{"formula": "methylated amorphous SiO2 (a model of SiOCH), with 2.8 Si-CH3 and 1.4 OH per nm²", "case": "reaction [C4H9O3P]H* + Hf(NMe2)4 → [C4H9O3P]Hf(NMe2)3* + HNMe2 (Hf(NMe2)4 = tetrakis(dimethylamido)hafnium) at a full inhibitor layer of butylphosphonic acid (bound by BuPO3H2 + OH* → PC4H10O3* + H2O; 0.7 per nm²), 1.45 nm² cell", "xc": "HSE06-D3(BJ)//r2SCAN+rVV10", "remark": "not checked against measurements; from a constrained structure, not a true saddle; one patch of a glass that a learned potential made; the slab may have a lower form", "transition-state energy (relative to the separated reactants) [eV]": -1.10}
{"formula": "a-Si3N4 with 4.3 NH2/nm² and 4.3 NH/nm²", "case": "reaction Mo(CO)6 → Mo(CO)5* + CO at a full inhibitor layer of 1,2,4-triazole (bound by triazole + NH2* → C2H2N3* + NH3; 3.4 per nm²), less one molecule per cell,, supercell area of 1.16 nm²", "xc": "ωB97M-V//r2SCAN+rVV10", "remark": "not checked against measurements; its edge-sharing tetrahedra may be unusually reactive; one patch of a glass that a learned potential made; the slab has a lower form", "transition-state energy (relative to the separated reactants) [eV]": 0.80, "activation barrier (from the adsorbed state) [eV]": 1.59, "shift of the transition-state energy by the inhibitor (inhibited less uninhibited surface, each at its best site) [eV]": 0.23, "reaction energy (from the separated reactants to the adsorbed products) [eV]": 0.03, "reaction energy (from the separated reactants to the separated products) [eV]": 0.15}
{"formula": "borophosphosilicate glass with three B and two P to 14 Si (modelled as Si28B6P4O75)", "case": "reaction P-O + H2 → P-H + H-O of one molecule with one P-O bond, at one 1.56 Å bond picked as typical, with the attacked P bonded to 4 O, and the leaving O to 1 P and 1 Si at an angle of 147° to the bond", "xc": "PBE0-D3(BJ) on r2SCAN+rVV10 geometries", "remark": "barely checked against measurements; the glass is a bond-switching model; probably about 0.2 eV too low, to judge by coupled cluster on molecules; the highest of 2 saddles; the H passes by way of another atom; a higher saddle may lie on the way", "transition-state energy (relative to the free gas and the empty glass) [eV]": 2.16, "activation barrier (from the molecule's lowest state beside the bond) [eV]": 2.30}
{"formula": "clean (100) surface of TiN", "case": "reaction Zr(NMe2)4 → C8H23N4Zr* + H* (by C-H scission, on the surface's metal atoms; Zr(NMe2)4 = tetrakis(dimethylamido)zirconium) at a full inhibitor layer of butanethiol (bound by BuSH → C4H9S* + ½ H2; 5.6 per nm²), supercell area of 1.78 nm²", "xc": "optB88-vdW//r2SCAN+rVV10", "remark": "not checked against measurements; from a constrained structure, not a true saddle; the inhibitors move aside, over an unknown barrier; the reference layer relaxed to a lower form", "transition-state energy (relative to the separated reactants) [eV]": 4.31, "activation barrier (from the adsorbed state) [eV]": 5.06, "shift of the transition-state energy by the inhibitor (inhibited less uninhibited surface, each at its best site) [eV]": 6.30}
{"formula": "clean W(110) surface", "case": "reaction SiH2(NEt2)2 → SiH(NEt2)2* + H* (SiH2(NEt2)2 = bis(diethylamino)silane) at a full inhibitor layer of (dimethylamino)trimethylsilane (bound by SiMe3(NMe2) → SiC5H14N* + ½ H2; 2.0 per nm²), less one molecule per cell,, supercell area of 1.48 nm²", "xc": "optB88-vdW//r2SCAN+rVV10", "remark": "not checked against measurements", "transition-state energy (relative to the separated reactants) [eV]": -3.21, "activation barrier (from the adsorbed state) [eV]": 0.02, "shift of the transition-state energy by the inhibitor (inhibited less uninhibited surface, each at its best site) [eV]": 0.08, "reaction energy (from the separated reactants to the adsorbed products) [eV]": -3.44}
{"formula": "clean Ru(0001) surface", "case": "reaction [C2H5O]* + Ru(PhEt)(Et-chd) → [C2H5O]Ru(PhEt)* + Et-chd (Ru(PhEt)(Et-chd) = (1-ethyl-1,4-cyclohexadiene)(ethylbenzene)ruthenium) at a full inhibitor layer of ethanol (bound by EtOH → C2H5O* + ½ H2; 5.7 per nm²), less one molecule per cell,, supercell area of 1.57 nm²", "xc": "optB88-vdW//r2SCAN+rVV10", "remark": "not checked against measurements; from a constrained structure, not a true saddle; the true top may be higher", "transition-state energy (relative to the separated reactants) [eV]": 2.16, "activation barrier (from the adsorbed state) [eV]": 3.03}
{"formula": "amorphous TiO2 surface bearing 4.1 OH groups per nm²", "case": "reaction O-H* + MoCl5 → O-MoCl4* + HCl at a full inhibitor layer of acetylacetone (enol) (bound by Hacac + OH* → C5H7O2* + H2O; 2.0 per nm²), supercell area of 1.46 nm²", "xc": "HSE06-D3(BJ)//r2SCAN+rVV10", "remark": "not checked against measurements; one patch of a glass that a learned potential made", "transition-state energy (relative to the separated reactants) [eV]": -0.72, "activation barrier (from the adsorbed state) [eV]": 0.41, "shift of the transition-state energy by the inhibitor (inhibited less uninhibited surface, each at its best site) [eV]": 0.40, "reaction energy (from the separated reactants to the adsorbed products) [eV]": -1.73, "reaction energy (from the separated reactants to the separated products) [eV]": -1.45}
{"formula": "amorphous SiO2 with one OH group to six Si (modelled as Si36O75H6)", "case": "reaction Si-OH + H2O → Si-OH + H2O of one molecule with one Si-OH bond, at one 1.61 Å bond picked for a low transition state, with the attacked Si bonded to 4 O, and the leaving O to 1 H and 1 Si at an angle of 120° to the bond", "xc": "r2SCAN+rVV10", "remark": "barely checked against measurements; the glass is a bond-switching model; probably about 0.2 eV too low, to judge by coupled cluster on molecules", "transition-state energy (relative to the free gas and the empty glass) [eV]": 0.61, "activation barrier (from the molecule's lowest state beside the bond) [eV]": 1.45}
{"formula": "hydrogenated amorphous silicon carbonitride (SiCN:H) with 21% H (modelled as Si46N32C26H28)", "case": "reaction Si-H + NH3 → Si-NH2 + H2 of one molecule with one Si-H bond, at one 1.49 Å bond picked for a low transition state, with the attacked Si bonded to 1 H and 3 N, and the leaving H to 1 Si", "xc": "r2SCAN+rVV10", "remark": "barely checked against measurements; the glass is a bond-switching model; other bonds change too; this glass's gap and easiest reactions may be those of defects; probably about 0.2 eV too low, to judge by coupled cluster on molecules; the highest of 2 saddles", "transition-state energy (relative to the free gas and the empty glass) [eV]": 0.50, "activation barrier (from the molecule's lowest state beside the bond) [eV]": 1.02}
{"formula": "amorphous WO3 with 4.1 × 10¹⁴ OH/cm² (model of W native oxide)", "case": "reaction O-H* + HfCl4 → O-HfCl3* + HCl at a full inhibitor layer of acetic acid (bound by AcOH + OH* → C2H3O2* + H2O; 3.4 per nm²), less one molecule per cell,, supercell area of 1.46 nm²", "xc": "r2SCAN+rVV10", "remark": "not checked against measurements; one patch of a glass that a learned potential made", "transition-state energy (relative to the separated reactants) [eV]": -0.59, "shift of the transition-state energy by the inhibitor (inhibited less uninhibited surface, each at its best site) [eV]": 0.23, "reaction energy (from the separated reactants to the adsorbed products) [eV]": -0.63}
{"formula": "amorphous HfO2 with 6.7 OH per nm²", "case": "reaction O-H* + Hf(MeCp)2Me(OMe) → O-Hf(MeCp)2(OMe)* + CH4 (Hf(MeCp)2Me(OMe) = methoxo(methyl)bis(methylcyclopentadienyl)hafnium) at a full inhibitor layer of trimethoxy(propyl)silane (bound by Si(nPr)(OMe)3 + H* → SiC5H13O2* + CH4O; 2.5 per nm²), less one molecule per cell,, 1.19 nm² cell", "xc": "HSE06-D3(BJ)//r2SCAN+rVV10", "remark": "not checked against measurements; a spectator ligand has slipped on or left its metal; one patch of a glass that a learned potential made", "transition-state energy (relative to the separated reactants) [eV]": 0.91, "activation barrier (from the adsorbed state) [eV]": 2.12, "shift of the transition-state energy by the inhibitor (inhibited less uninhibited surface, each at its best site) [eV]": 1.58}
{"formula": "clean Mo(110) surface", "case": "reaction MoO2Cl2 → MoOCl2* + O* at a full inhibitor layer of butanoic acid (bound by nPrCOOH → C4H7O* + O* + ½ H2; 3.9 per nm²), supercell area of 1.54 nm²", "xc": "rev-vdW-DF2//r2SCAN+rVV10", "remark": "not checked against measurements; a lower path may exist; the inhibitors move aside, over an unknown barrier; the top may be a constrained point on the way into the layer", "transition-state energy (relative to the separated reactants) [eV]": -0.17, "shift of the transition-state energy by the inhibitor (inhibited less uninhibited surface, each at its best site) [eV]": 4.47}
{"formula": "bare Co(0001)", "case": "reaction [C6H17N2Si]* + Hf(NMe2)4 → NMe2* + [C6H17N2Si]Hf(NMe2)3* (Hf(NMe2)4 = tetrakis(dimethylamido)hafnium) at a full inhibitor layer of bis(dimethylamino)dimethylsilane (bound by SiMe2(NMe2)2 → SiC6H17N2* + ½ H2; 0.7 per nm²), 1.47 nm² cell", "xc": "r2SCAN+rVV10", "remark": "not checked against measurements; from a constrained structure, not a true saddle", "transition-state energy (relative to the separated reactants) [eV]": 0.85, "activation barrier (from the adsorbed state) [eV]": 2.74}
{"formula": "amorphous Al2O3 with 7.2 OH per nm²", "case": "reaction [C6H13S]* + MoO2Cl2 → Cl* + [C6H13S]MoO2Cl at a full inhibitor layer of hexanethiol (bound by HexSH + OH* → C6H13S* + H2O; 4.5 per nm²), 1.11 nm² cell", "xc": "r2SCAN+rVV10", "remark": "not checked against measurements; from a constrained structure, not a true saddle; one patch of a glass that a learned potential made; the slab has a lower form", "transition-state energy (relative to the separated reactants) [eV]": -0.12, "activation barrier (from the adsorbed state) [eV]": 0.41}
{"formula": "hydroxylated m-ZrO2(-111) with 4.5 bridging OH/nm²", "case": "reaction Si(nPr)(OMe)3 → Si(nPr)(OMe)2* + OMe* (Si(nPr)(OMe)3 = trimethoxy(propyl)silane), supercell area of 1.33 nm²", "xc": "optB88-vdW//r2SCAN+rVV10", "remark": "r2SCAN+rVV10 missed its lab check on barriers", "transition-state energy (relative to the separated reactants) [eV]": -1.43}
{"formula": "bare Cu(111)", "case": "reaction [C5H4N]* + RuCp2 → C5H5* + [C5H4N]Ru(C5H5)* (RuCp2 = bis(cyclopentadienyl)ruthenium) at a full inhibitor layer of pyridine (bound by pyridine → C5H4N* + ½ H2; 4.7 per nm²), 1.48 nm² cell", "xc": "r2SCAN+rVV10", "remark": "not checked against measurements; from a constrained structure, not a true saddle", "transition-state energy (relative to the separated reactants) [eV]": 5.99, "activation barrier (from the adsorbed state) [eV]": 6.60}